Simulation summary

K2SiF6 (Fm-3m) (+0.5% biaxial strain in the (111) plane) was studied in DFT (LDA), where its ε_s equals 4.9.
Within DFT-PBEsol, TaGaBa2O6 (No. 123) is found to have an ε_s of 48.3.
Within DFT-r2SCAN, YSc2In2N5 (Imm2) (-0.8% biaxial strain in the (001) plane) is found to have an ε_s of 45.1.
ordered In0.25Al0.75N (No. 156) ((0001)-plane biaxial strain: -1.5%) was studied in DFT-PBEsol (remark: doubtful), where its ε_s equals 9.6.
Within DFT-PBEsol, tetragonal hafnium oxide ((001)-plane biaxial strain: -3.6%) (remark: doubtful) is found to have an ε_s of 31.2. When unstrained HfO2 (phase not stated) is measured, the static permittivity is 25 (298 K).
Within DFT-PBE, cubic sodium selenoantimonate ((001)-plane biaxial strain: -2.4%) (remark: doubtful) is found to have an ε_s of 14.0.
Within DFT-PBE, zirconia (ZrO2) (No. 137) ((110)-plane biaxial strain: -3%) is found to have an ε_s of 45.6. Experimentally, unstrained ZrO2 (tetragonal, P42/nmc) has a static permittivity of 26 (ceramic, 298 K, at 100 kHz).
ordered Sc0.5In0.5N (No. 166) (-0.75% uniaxial strain parallel to [0001]) was studied in DFT-PBE, where its ε_s equals 48.3.